Calculated properties

PBEsol ΔSCF on r2SCAN+rVV10 geometries predicts that a C atom (in C9H10O3Ru; bonded to O and Ru, and to 3 Ru of the surface) of reacted tricarbonyl(2,3-dimethylbutadiene)ruthenium (split into C8H10O2Ru (on Ru) and CO (on Ru)) on clean (0001) surface of ruthenium (surface concentration Γ = 0.99 nm⁻²) (remark: its lab check passed, but had no case like this; other products may be lower) has a C 1s core-electron binding energy (CEBE) from EF on a scale anchored to one measured line of 285.34 eV.

PBEsol ΔSCF on r2SCAN+rVV10 geometries gives a C atom (in C4H11O3Si; bonded to 2 H, O and C; one of 2 alike) of the adsorbed product of the step O-Si(OEt)3* + H2O → O-Si(OH)(OEt)2* + EtOH (earlier: Si(OEt)4 binds at O-H and loses OEt as EtOH) on amorphous SiO2 with 4.1 OH per nm² (coverage 0.69 per nm²) (remark: its lab check passed, but had no case like this; one small patch, and a learned potential made the glass; the surface is metastable, as it has a lower form; the product may have lower forms) a C 1s binding energy (referenced to the vacuum level of the adsorbate-free surface, calibrated to one measured line) of 292.09 eV.

PBEsol ΔSCF on r2SCAN+rVV10 geometries gives a C atom (in C8H11O2Si; bonded to 2 C and Si) of the adsorbed product of the step O-H* + SiPh(OMe)3 → O-SiPh(OMe)2* + MeOH on OH-terminated m-HfO2(-111) (terminal OH: 2.3 nm⁻², bridging OH: 2.3 nm⁻²) (surface concentration Γ = 0.76 nm⁻²) (remark: its lab check passed, but had no case like this; the product may have lower forms) a C 1s binding energy (referenced to the vacuum level of the adsorbate-free surface, calibrated to one measured line) of 288.86 eV.

PBEsol ΔSCF on r2SCAN+rVV10 geometries predicts that a C atom (in C2H6Al; bonded to 3 H and Al) of reacted AlMe2Cl (split into C2H6Al (on Al and O) and Cl (on Al)) on bare amorphous Al2O3 (coverage 0.90 per nm²) (remark: its lab check passed, but had no case like this; one small patch, and a learned potential made the glass; other products may be lower) has a C 1s binding energy (referenced to the vacuum level of the adsorbate-free surface, calibrated to one measured line) of 289.65 eV.

r2SCAN ΔSCF on r2SCAN+rVV10 geometries predicts that a C atom (bonded to 3 H and C, and to Ru of the surface) of intact adsorbed acetylacetone (enol) on bare RuAl(110) (coverage 1.00 per nm²) (remark: its lab check passed, but had no case like this) has a C 1s core-electron binding energy (CEBE) from EF on a scale anchored to one measured line of 285.02 eV.